First-principles data

Within DFT (r2SCAN), Ti5In4Ge (P4/mmm) is found to have an electronic density of states near the Fermi level (within about 0.2 eV) of 0.672 states/eV per atom.

Au2Mo3 (I4/mmm) (at the lattice parameters of Nb3Au2) was studied in PET-MAD-S 1.6 (machine-learned potential), where its compression modulus equals 126 GPa.

Within DFT (r2SCAN), Li8WSe3O16 (P2) is found to have a volume per atom of 9.9 A^3/atom.

Within DFT-PBEsol, Sn3Al5 (P4/mmm) is found to have a volume per atom of 20.4 A^3/atom.